monoclinic hafnium oxide, point defect Y_Hf, charge state +1, total spin 1, approximate point group C1; r2SCAN on HSE06 geometries (remark: a lower, rearranged state exists); sum of Hf atomic spin populations -0.08 electrons; sum of O atomic spin populations 2.08 electrons; sum of Y atomic spin populations 0.00 electrons